According to GGA-PBEsol, a neutral O interstitial in Ru5CuAl6 (Immm) (24-atom cell, from the pure elements) has a formation enthalpy of -0.63 eV.

According to SOGGA, Hf2ZrTi2S10 (C2/m) (remark: doubtful: it includes the strain energy of another functional's geometry) has a ΔHf of -1.45 eV atom⁻¹.

According to r²SCAN, Ta substituting for Ti in Hf4TiC5 (I4/m) (1 in 4) has an electronic density of states near the Fermi level (within about 0.4 eV) of 0.129 states/eV per atom.

According to GGA-PBEsol, Cu_Ir (site 2 of 3) in tetragonal Ca₂Ir₄MnP₃ (P4̄m2) (dopant: Cu, 25%) (remark: not the ground state) has an electronic density of states near the Fermi level (within about 0.4 eV) of 0.502 states/eV per atom, a degree of spin polarisation around EF of 3.54 %, a cell spin magnetic moment of 1.104 μB and a largest local magnetic moment (spin contribution) of 1.381 μB.